Compound & Space group & System & Method & Defect formation energy [eV] \\
\hline
hafnium zirconium nitride HfZr2N3 & P-6m2 & neutral zirconium-on-hafnium antisite, 48-atom cell, from the pure elements & r²SCAN & -0.06 \\